DFT results

Task: estimate the r²SCAN+D4 result for Bi2AsSe2 (C2/m).
Answer: calculated min. direct gap 0.374 eV

Q: What does TPSSh give for NaSrSb (P6$_{3}$/mmc, #194)?
A: The calculated min. direct gap is 0.332 eV.

Q: What does DFT-PBEsol give for RbTlZn$_{2}$As$_{2}$ (P$\bar{3}$m1, #164)?
A: The calculated min. direct gap is 0.431 eV.

Task: estimate the DD-PBE0+SOC result for C2H6ISb (Pbca).
Answer: calculated min. direct gap 4.171 eV